DFT results

Compound  Space group  Case  Method  Average Mössbauer isomer shift (IS) referenced to ruthenium metal [mm/s]
Ru3TiZr2  P4/mmm  99Ru Mössbauer resonance  r2SCAN  -0.03
CoRu2O6  Cmmm  99Ru Mössbauer spectrum  r2SCAN  -0.03
V2Mn3Ru3  R3m  99Ru Mössbauer spectrum  r2SCAN  -0.04
V2Ru3Si2  R3m  99Ru Mössbauer spectrum  r2SCAN  -0.15
Ga2Ru2Y  I4/mmm  99Ru Mössbauer resonance  r2SCAN  -0.26
Ru4Al3B2  P4/mmm  99Ru Mössbauer spectrum  r2SCAN  -0.37
CoRu5Ga6  Immm  99Ru Mössbauer spectrum  r2SCAN  -0.58
Al5NbRu6  Immm  99Ru Mössbauer resonance  r2SCAN  -0.35
Ru4VZr3  P4/mmm  99Ru Mössbauer resonance  r2SCAN  -0.03
Nb2FeRuSb2  Pm  99Ru Mössbauer spectrum  r2SCAN  -0.19
V5Ru6Si  P2/m  99Ru Mössbauer spectrum  r2SCAN  -0.04
B2Ru5SiZr2  P4/mbm  99Ru Mössbauer resonance  r2SCAN  -0.24
GaRu5V4  P4/mmm  99Ru Mössbauer resonance  r2SCAN  -0.05
Hf4MnRu3  Pmmm  99Ru Mössbauer resonance  r2SCAN  -0.05
MnNb3Ru4  Pmmm  99Ru Mössbauer resonance  r2SCAN  -0.04
CrRu6Ti5  Immm  99Ru Mössbauer resonance  r2SCAN  0.02
O11Ru4Sr4  Pm  99Ru Mössbauer resonance  r2SCAN  -0.38
Sc2Ru5SnB2  P4/mbm  99Ru Mössbauer spectrum  r2SCAN  -0.30
Nb6NiRu5  C2/m  99Ru Mössbauer resonance  r2SCAN  0.07
FeRu3V  P-1  99Ru Mössbauer resonance  r2SCAN  0.08
Au2Ru3Y8  Cmmm  99Ru Mössbauer resonance  r2SCAN  0.07
Ru3Ir7  C2/m  99Ru Mössbauer spectrum  r2SCAN  -0.17
MnRu4Zr3  P4/mmm  99Ru Mössbauer resonance  r2SCAN  -0.11
RhRu5Ta2  Pbam  99Ru Mössbauer resonance  r2SCAN  0.02